DFT results

* Y6Ru4ZnCd in P4/mmm, -1.5% uniaxial strain along [001]: r2SCAN electronic density of states near the Fermi level (within about 0.4 eV) 0.602 states/eV per atom, uniaxial stress σ (positive in tension) -1.108 GPa